First-principles data

NaHgO in I4/mmm
functional: r2SCAN+rVV10
ΔHf: -0.98 eV/atom

LaCo3Cu2 in P6/mmm, double counting: fixed, kelvin: 600
functional: PBEsol+DMFT at 600 K with a fixed double counting, paramagnetic
DMFT gap in the paramagnetic phase: 0.0 eV
correlation-induced mass enhancement calculated with DMFT: 2.8
coefficient of the T-linear electronic heat capacity per formula unit in DMFT: 112.3 mJ/(mol K²)
maximum persistent local magnetic moment along one axis in the paramagnetic state (DMFT): 0.9 μ_B
largest equal-time local moment ⟨m_z²⟩^(1/2) from dynamical mean-field theory (DMFT): 1.62 μ_B

rhombohedral BaNi₃V₂O₁₀H₂ in R3̄m, no. 166
functional: DFT-HSE06
computed band gap: 3.34 eV

B2 IrAl in Pm-3m
functional: DFT-r2SCAN
magnetic moment: 0.00 μB per atom

orthorhombic AgCaSb in Pnma, no. 62
functional: DFT-HSE06
computed minimum direct band gap: 0.81 eV

orthorhombic InNa₅O₄ in Fmmm, no. 69, nonmagnetic calculation
functional: DFT-r2SCAN
ΔHf: -1.39 eV/atom

cubic Cr₄CoZnO₈ in F4̄3m, no. 216
functional: r2SCAN+U
ρ: 5.27 g cm⁻³
E_hull (compound itself excluded from the hull): 0 meV atom⁻¹

1T'-tantalum(IV) telluride
functional: DFT-r2SCAN
ΔHf: -0.42 eV/atom